DFT results

Al solute at the hcp Ru Σ7 (0001) twist grain boundary, 1.33 nm² per solute atom | r2SCAN (remark: this method missed its lab check) | minimum segregation energy over all sites, relative to a substitutional site in bulk Ru (negative if bound): -0.57 eV